DFT results

crystal	symmetry	case	theory	result
SiPN$_3$	Cc, No. 9	compare: mixture	RPBE	RPBE equilibrium volume 11.72 Å³/atom; energy of formation E$_f$ at the RPBE level -0.449 eV per atom
CsNa2Au3Bi2	P-3m1	-	r2SCAN+rVV10	formation enthalpy -0.26 eV per atom